* ordered W0.5Mo0.5O3, two-dimensional structure: HSEsol calculated band gap 2.37 eV
* barium titanium oxide (BaTiO3) (Amm2), -1.6% biaxial strain in the (001) plane: GGA-PBEsol calculated band gap 2.03 eV; vs experiment: BaTiO3 (perovskite): band gap = 3.2 eV (approximate, undoped)
* Li2NF (P-6m2), at 15 GPa: revPBE calculated band gap 0.00 eV
* wurtzite cuprous iodide, +1.6% uniaxial strain along [0001]: B3LYP calculated band gap 2.64 eV; vs experiment: unstrained CuI (sphalerite, F-43m): band gap = 2.95 eV (298 K, direct)